{"compound": "BiSr₂Cs₂As", "space_group": "P4mm, No. 99", "method": "r²SCAN+rVV10", "number of 5p electrons per cesium atom in filled states": 6.0, "occupied Cs 5p band center relative to the valence band maximum [eV]": -9.42, "number of 6s electrons per bismuth atom in filled states": 1.8, "occupied Bi 6s band center relative to the valence band maximum [eV]": -9.03, "number of 6p electrons per bismuth atom in filled states": 4.9, "occupied Bi 6p band center relative to the valence band maximum [eV]": -0.44}
{"compound": "Ge₂OF₅", "space_group": "C2/m, No. 12", "method": "r2SCAN", "number of 4s electrons per germanium atom in filled states": 0.9, "occupied Ge 4s band center relative to the valence band maximum [eV]": -5.71, "number of 4p electrons per germanium atom in filled states": 0.8, "occupied Ge 4p band center relative to the valence band maximum [eV]": -4.93, "number of 2p electrons per oxygen atom in filled states": 5.0, "occupied O 2p band center relative to the valence band maximum [eV]": -2.81}
{"compound": "CrSbTe3", "space_group": "Pnma", "method": "r²SCAN+rVV10", "number of 3d electrons per chromium atom in filled states": 4.8, "occupied Cr 3d band center relative to the valence band maximum [eV]": -2.09, "number of 5s electrons per antimony atom in filled states": 1.9, "occupied Sb 5s band center relative to the valence band maximum [eV]": -9.14, "number of 5p electrons per antimony atom in filled states": 2.8, "number of 5s electrons per tellurium atom in filled states": 1.8}
{"compound": "SnAlGaTa₅", "space_group": "Fmmm, No. 69", "method": "r2SCAN", "number of 5d electrons per tantalum atom in filled states": 4.1, "DOS-weighted average of E − E_F over occupied Ta 5d states [eV]": -2.17, "number of 4s electrons per gallium atom in filled states": 1.1, "DOS-weighted average of E − E_F over occupied Ga 4s states [eV]": -7.35, "number of 4p electrons per gallium atom in filled states": 2.5, "DOS-weighted average of E − E_F over occupied Ga 4p states [eV]": -3.09}
{"compound": "ThB₂C", "space_group": "R-3m, No. 166", "method": "r2SCAN", "number of 2p electrons per carbon atom in filled states": 3.2, "DOS-weighted average of E − E_F over occupied C 2p states [eV]": -5.09}
{"compound": "Sn₄ZnPd₃Ca₂", "space_group": "P-4m2, No. 115", "method": "r2SCAN", "number of 5p electrons per tin atom in filled states": 3.2, "DOS-weighted average of E − E_F over occupied Sn 5p states [eV]": -2.84}
{"compound": "LaBa₂F₇", "space_group": "Cm, No. 8", "method": "r2SCAN", "number of 5p electrons per barium atom in filled states": 5.9, "occupied Ba 5p band center relative to the valence band maximum [eV]": -8.86, "number of 5d electrons per lanthanum atom in filled states": 0.9, "occupied La 5d band center relative to the valence band maximum [eV]": -2.66, "number of 4f electrons per lanthanum atom in filled states": 0.2, "occupied La 4f band center relative to the valence band maximum [eV]": -1.92}
{"compound": "AlZnAuPd", "space_group": "F-43m, No. 216", "method": "r2SCAN", "number of 4d electrons per palladium atom in filled states": 9.5, "DOS-weighted average of E − E_F over occupied Pd 4d states [eV]": -3.55, "number of 5d electrons per gold atom in filled states": 9.7, "DOS-weighted average of E − E_F over occupied Au 5d states [eV]": -5.77, "number of 3d electrons per zinc atom in filled states": 10, "DOS-weighted average of E − E_F over occupied Zn 3d states [eV]": -7.93}
{"compound": "Mn3Sn2Se2", "space_group": "R-3m", "method": "r2SCAN", "number of 4p electrons per selenium atom in filled states": 4.6, "DOS-weighted average of E − E_F over occupied Se 4p states [eV]": -4.14}
{"compound": "YPtGa4", "space_group": "Cmcm", "method": "r2SCAN", "number of 4p electrons per gallium atom in filled states": 2.1, "DOS-weighted average of E − E_F over occupied Ga 4p states [eV]": -3.87}
{"compound": "ZrVCo", "space_group": "Amm2", "method": "r2SCAN", "number of 4d electrons per zirconium atom in filled states": 3.2, "DOS-weighted average of E − E_F over occupied Zr 4d states [eV]": -1.89, "number of 3d electrons per vanadium atom in filled states": 4.0, "DOS-weighted average of E − E_F over occupied V 3d states [eV]": -1.49, "number of 3d electrons per cobalt atom in filled states": 7.8, "DOS-weighted average of E − E_F over occupied Co 3d states [eV]": -2.29}
{"compound": "Sn₂Ni₂VSc", "space_group": "Pmn2₁, No. 31", "method": "r2SCAN", "number of 5s electrons per tin atom in filled states": 1.4, "occupied Sn 5s band center relative to the valence band maximum [eV]": -7.71, "number of 5p electrons per tin atom in filled states": 3.2, "occupied Sn 5p band center relative to the valence band maximum [eV]": -2.65}
{"compound": "ZnPdBa", "space_group": "P-6m2, No. 187", "method": "r2SCAN", "number of 5p electrons per barium atom in filled states": 6.0, "DOS-weighted average of E − E_F over occupied Ba 5p states [eV]": -14.00, "number of 4d electrons per palladium atom in filled states": 9.7, "DOS-weighted average of E − E_F over occupied Pd 4d states [eV]": -2.91, "number of 3d electrons per zinc atom in filled states": 10, "DOS-weighted average of E − E_F over occupied Zn 3d states [eV]": -7.49}
{"compound": "C₁₆H₂₂N₂O₅", "space_group": "P1, No. 1", "method": "r²SCAN+rVV10", "number of 2p electrons per nitrogen atom in filled states": 3.9, "occupied N 2p band center relative to the valence band maximum [eV]": -5.37}
{"compound": "InAgPt₂", "space_group": "Cmmm, No. 65", "method": "r2SCAN", "number of 5p electrons per indium atom in filled states": 2.2, "DOS-weighted average of E − E_F over occupied In 5p states [eV]": -4.51}
{"compound": "Ga₁₀PtSr₃O₂₀", "space_group": "C2/m, No. 12", "method": "r2SCAN", "number of 5d electrons per platinum atom in filled states": 7.6, "occupied Pt 5d band center relative to the valence band maximum [eV]": -3.32, "number of 4s electrons per gallium atom in filled states": 0.5, "occupied Ga 4s band center relative to the valence band maximum [eV]": -6.30, "number of 4p electrons per gallium atom in filled states": 0.8, "occupied Ga 4p band center relative to the valence band maximum [eV]": -4.06}